First-principles data

Within r²SCAN, Ir incorporated on the Ba sublattice in rhombohedral barium titanium oxide is found to have a nearest-neighbor Ir-O distance (charge state +5) of 1.71 angstrom, an off-center displacement of Ir (charge state +5) of 0.97 angstrom, a nearest-neighbor Ir-O distance (charge state +4) of 1.75 angstrom, an off-center displacement of Ir (charge state +4) of 0.95 angstrom, a nearest-neighbor Ir-O distance (charge state +3) of 1.94 angstrom and an off-center displacement of Ir (charge state +3) of 1.10 angstrom.